DFT results

At the r²SCAN on HSE06 geometries level, a Re substitutional on Hf (Re(Hf)) in monoclinic hafnium oxide (charge +2, spin 1/2, about C1 symmetry, nucleus: O with 1 Re at 1.98 Å and 2 Hf at 2.11 to 2.12 Å, 1.98 Å from the atom with the most spin) (remark: in a test radical the isotropic part was over 25% off the all-electron value) shows an isotropic ¹⁷O hyperfine constant A_iso of -2.95 MHz and an anisotropic ¹⁷O hyperfine coupling constant b (A∥ = a + 2b) of -4.60 MHz.